First-principles data

Compound, Space group, Case, observed, Functional, Remark, Result
AlBiO3, Pnma, "(100) surface, 5.4 Å film", -, SevenNet-l3i5 (machine-learned potential), -, specific surface energy 0.60 J/m^2
CuAl2-type iron distannide, -, -, "ordered moment 1.6 μB (tetragonal, for Fe, neutron diffraction)", TASK, not the ground state, density of states N(E) averaged over approximately EF ± 0.4 eV 0.471 states/eV per atom; DOS spin polarization near EF -31.97 %; maximum local spin moment 2.481 μB
PbAl2TiO6, C2/c, "(001) surface, 8.3 Å film", -, PBEsol, -, valence band maximum below the vacuum level 5.94 eV
Ga3InZn4Ca2, P-4m2, "In-site Mg (MgIn), 1 in 4", -, vdW-DF2, -, density of states N(E) averaged over approximately EF ± 0.4 eV 0.374 states/eV per atom
Sn2Al3RhSc3, P-62m, "(10-10) surface, 18.0 Å film", -, r2SCAN-L, -, density of states N(E) averaged over approximately EF ± 0.2 eV 0.400 states/eV per atom
In4S5Br, -, "2D sheet, far pair", -, WC, doubtful, E_vac − E_CBM 4.45 eV
Bi2Ag2Ba, P4/nmm, "(100) surface, 9.9 Å film", -, PBEsol, -, specific surface energy 0.61 J/m^2
Al8Cu2Ni3Rh3, P4/mmm, "neutral Ni-on-Cu antisite defect (NiCu), 32-atom cell", -, vdW-DF2, -, density of states N(E) averaged over approximately EF ± 0.4 eV 0.399 states/eV per atom
CrInSr3O6, R-3c, "In-site Cd (CdIn), 1 in 4", -, r2SCAN, not the ground state, cell spin magnetic moment 11 μB
Mg8LaSb6, R-3, "(10-11) surface, 13.3 Å film", -, r2SCAN, -, specific surface energy 0.63 J/m^2
V2Nb2C3Si, P3m1, "Ti substituting for V (site 3 of 4), 25% Ti", -, r2SCAN, -, density of states N(E) averaged over approximately EF ± 0.4 eV 0.460 states/eV per atom
Sn6PtFeSr2, Amm2, -, -, SevenNet-0 (machine-learned potential), -, V/N 26.2 Å3/atom